First-principles data

Within DFT (PBE), orthorhombic ordered Sn0.75Ge0.25O2 [Cmmm, #65] (uniaxial strain ε = -1% along [010]) is found to have a mean electron mass of 0.16 electron masses.

monoclinic ordered Mg0.5Zn0.5O [Cm, #8] (Cm configuration, 44% heteroatomic pairs) was studied in MACE-MPA-0 (machine-learned potential), where its energy relative to the Cm order with 56% unlike pairs equals 3.371 meV/atom.

Within PET-MAD-S 1.6 (machine-learned potential), orthorhombic KYPt2Sb2 [Pmm2, #25] (remark: without LO-TO splitting) is found to have a top optical phonon of 214 cm⁻¹.

Within PET-OMat-S (machine-learned potential), monoclinic ordered Cd0.5Zn0.5S [Cm, #8] (sheared by +3.6% between the [100] and [010] axes) is found to have an energy relative to the unstrained cell of 1.959 meV/atom and a shear stress of 0.749 GPa.